| crystal | symmetry | case | theory | remark | result |
|---|---|---|---|---|---|
| RuBe2 | P6_3/mmc | Va(Be) (q = 0) defect (site 2 of 2), 36-atom cell | LAK | - | D(E) averaged from about 0.4 eV below to about 0.4 eV above EF 0.599 states/eV per atom |
| ZnMg4Sr | Pmma | Va(Sr) (q = 0) defect, 48-atom cell, from the pure elements | HSE06 | doubtful: it includes the strain energy of another functional's geometry | defect formation energy 2.07 eV |
| Ir5CrTi6 | Cmmm | - | PET-OMat-S (machine-learned potential) | - | arithmetic mean of the Voigt and Reuss shear moduli 60.23 GPa; Young's modulus E in the Hill approximation 164.9 GPa; ω_max(Γ) of the simulation cell 329.8 cm⁻¹; Poisson's ratio (Voigt–Reuss–Hill average) 0.369; aggregate compressional wave velocity VP 4.892 km/s; vt (polycrystal) 2.227 km/s |
| Ag3CaSr2 | P-3m1 | (10-10) surface, 4.6 Å film | PET-OMAD-S (machine-learned potential) | - | surface energy σ 0.55 J/m^2 |
| NiMn3Y2Si4 | P-4m2 | - | HSE06 | - | magnetization M 1.18 μB per atom |
| MnCa2SbO6 | C2/m | - | r2SCAN+rVV10 | not the ground state | highest spin moment of any atom 3.425 μ_B |
| RuIrO4 | P2_1/c | - | revTPSS | - | calculated E_gap 0.00 eV |
| ScGe | P2_1/m | - | r²SCAN | - | θD from the mean sound velocity 436.5 K |